Within DD-r2SCAN, substitutional F on the O site in baddeleyite-type hafnia (3-fold Hf-coordinated O site, mean distance 2.08 Å, total magnetic moment 1 μB for q = 0 and 0 μB for q = -1) (remark: a lower electronic state was found; such values missed their lab check) is found to have a vertical excitation energy from the defect level to the CBM, initial charge state -1 of 1.22 eV.